At the rev-vdW-DF2 level, an isolated sheet of HfSSe (two layers, parallel, Se over S) (remark: doubtful) shows an electron affinity (EA) of 5.19 eV.
At the PBEsol+D3(BJ) level, an isolated sheet of GaSe shows an electron affinity (EA) of 3.72 eV.
At the rVV10 level, an isolated sheet of Te2Se (two layers, turned 180°, Te over Te) (remark: doubtful) shows an electron affinity (EA) of 5.59 eV.
According to HSE06, a sheet of CaTlSCl (two layers, parallel, Tl over Cl) (remark: doubtful) has an electron affinity (EA) of 6.06 eV.
At the r²SCAN+D3(BJ) level, an isolated sheet of BSe (two layers, turned 180°, Se over a hollow) shows an electron affinity (EA) of 2.98 eV.
According to HSE06+D3, an isolated sheet of GaTeSiAs (two layers, turned 180°, Te over Si) (remark: doubtful) has an electron affinity (EA) of 4.37 eV.
At the HSE06+D3 level, a sheet of GeP (two layers, parallel, P over P) shows an electron affinity (EA) of 4.22 eV.
At the rVV10 level, an isolated sheet of GaAlSeS (two layers, turned 180°, Se over Se) (remark: doubtful) shows an electron affinity (EA) of 3.59 eV.
At the r²SCAN+D3(BJ) level, an isolated sheet of SiS2 (two layers, parallel, S over a deeper S) shows an electron affinity (EA) of 4.98 eV.
According to r²SCAN+D3(BJ), a sheet of LuOBr (two layers, parallel, Br over O) has an electron affinity (EA) of 3.20 eV.
At the r²SCAN+D3(BJ) level, an isolated sheet of CdBr2 (two layers, turned 180°, Br over Cd) shows an electron affinity (EA) of 3.86 eV.
At the vdW-DF-cx level, an isolated sheet of LaFI2 (two layers, parallel, I over I) shows an electron affinity (EA) of 3.90 eV.
At the LDA level, an isolated sheet of PbAt2 (two layers, turned 180°, At over At) shows an electron affinity (EA) of 4.23 eV.
According to vdW-DF3-opt2, an isolated sheet of SiP (two layers, turned 180°, P over a hollow) has an electron affinity (EA) of 4.72 eV.
At the r2SCAN level, an isolated sheet of MgSnSi2O6 (remark: doubtful) shows an electron affinity (EA) of 0.56 eV.
At the r2SCAN level, an isolated sheet of CaMgSbI (two layers, turned 180°, I over Ca) shows an electron affinity (EA) of 3.54 eV.
According to MGGAC, a sheet of SnAt2 (two layers, parallel, At over Sn) has an electron affinity (EA) of 3.59 eV.
According to PBEsol, an isolated sheet of Sb2S2Te (two layers, turned 180°, S over S) has an electron affinity (EA) of 4.76 eV.
At the LDA level, an isolated sheet of SrH2S2 (two layers, turned 180°, H over S) shows an electron affinity (EA) of 1.84 eV.
According to r²SCAN+rVV10, a sheet of Te2As2S (two layers, parallel, Te over As) has an electron affinity (EA) of 3.95 eV.
At the HSEsol level, an isolated sheet of Po3Bi2 (two layers, turned 180°, Po over a deeper Po) shows an electron affinity (EA) of 4.57 eV.
According to TASK, a sheet of NbS2H has an electron affinity (EA) of 4.10 eV.
According to rVV10, an isolated sheet of SnHgSe2 (two layers, parallel, Se over a hollow) (remark: doubtful) has an electron affinity (EA) of 4.53 eV.
At the HISS level, an isolated sheet of CrSCl (remark: doubtful) shows an electron affinity (EA) of 4.64 eV.
At the HSE06+D3 level, an isolated sheet of Mg2Ga2S5 shows an electron affinity (EA) of 3.51 eV.
According to LDA, an isolated sheet of Pb2Bi2S5 (two layers, parallel, S over a deeper S) has an electron affinity (EA) of 5.47 eV.
According to vdW-DF-cx, a sheet of ZrSeHI (two layers, parallel, Se over Zr) (remark: doubtful) has an electron affinity (EA) of 2.67 eV.
At the HSE06+D3(BJ) level, an isolated sheet of InGaSSe2 (two layers, turned 180°, Se over In) (remark: doubtful: the run may have ended in a false, metastable or unconverged electronic or spin state) shows an electron affinity (EA) of 3.93 eV.
According to LDA, an isolated sheet of Ge2SeTe (remark: doubtful) has an electron affinity (EA) of 3.75 eV.
At the HSE06@PBE level, an isolated sheet of Ag2BrI (two layers, turned 180°, I over Ag) (remark: doubtful) shows an electron affinity (EA) of 4.48 eV.
According to optB88-vdW, an isolated sheet of Sb2SSe2 (two layers, turned 180°, Se over S) has an electron affinity (EA) of 5.11 eV.
At the r²SCAN+D3(BJ) level, an isolated sheet of InGaSe2 (two layers, parallel, Se over Ga) (remark: doubtful) shows an electron affinity (EA) of 4.11 eV.